Crystal; Symmetry; Case; Method; Remark; Result
HfB2; No. 191; AlB2 prototype, fully relaxed shear in the (10-10)[-12-10] slip system; RPBE; -; "true shear stress at a shear strain of 19.9% 38.4 GPa; true shear stress at a shear strain of 21% 38.4 GPa; true shear stress at a shear strain of 21.9% 37.9 GPa; true shear stress at a shear strain of 22.8% 36.8 GPa; true shear stress at a shear strain of 24.5% 33.4 GPa"
wurtzite GaN; -; vacancy-fluorine pair (V_Ga–F_i), M_tot = 2 μ_B at q = 0, M_tot = 1 μ_B at q = -1; HISS; "the same atoms are lower as another defect; the spin is unsure; from an extrapolated curve; such barriers missed their lab check, and real ones can be far lower"; "classical barrier for electron capture at charge state 0 (configuration-coordinate diagram) 0.53 eV; classical thermal barrier for hole capture from the 1D configuration-coordinate model, starting charge state -1 0.66 eV"